Simulation summary

Within G0W0 with the Bethe-Salpeter equation (from r2SCAN), Be2AlPN4 (space group Pmn2_1) (remark: estimated for the indirect exciton, with the direct one at 7.16 eV) is found to have a calculated optical bandgap at the G0W0/BSE level of 7.02 eV.

PdIn2SiSe6 (space group I41/amd) was studied in r2SCAN+rVV10, where its enthalpy of formation equals -0.4 eV per atom.

B6As (space group R-3m) was studied in the RPA on formation and cohesion (on r2SCAN's orbitals), where its formation energy E_f at the RPA level equals -0.22 eV per atom and its RPA cohesive energy equals 5.41 eV per atom.

Na2RuSbO6 (space group R-3) was studied in r2SCAN meta-GGA, where its bulk modulus K equals 87 GPa.